Calculated properties

formula & space group & case & method & result \\
\hline
NbS$_{2}$F$_{2}$ & No. 2 & neutral vacant niobium site (VNb), simulation box of 30 atoms & PBEsol & theoretical maximum bandgap in the neighbourhood of the Fermi energy 0.447 eV; theoretical HOMO-LUMO energy gap ΔE$_{HL}$ 0.139 eV \\
Sc2GaAlN4 & Pm & neutral Al-on-Sc antisite (site 1 of 2), 32-atom cell & DD-r²SCANH & theoretical maximum bandgap in the neighbourhood of the Fermi energy 4.334 eV; theoretical HOMO-LUMO energy gap ΔE$_{HL}$ 4.334 eV \\
MgHgI2 & P63/mmc & neutral Hg vacancy, 32-atom cell & HSE06 & theoretical maximum bandgap in the neighbourhood of the Fermi energy 3.531 eV; theoretical HOMO-LUMO energy gap ΔE$_{HL}$ 3.531 eV \\
MnBiAsO$_{5}$ & No. 2 & - & HISS & theoretical maximum bandgap in the neighbourhood of the Fermi energy 4.779 eV; theoretical HOMO-LUMO energy gap ΔE$_{HL}$ 4.779 eV; max. atomic spin moment m$_{s}$ 4.431 μ_B \\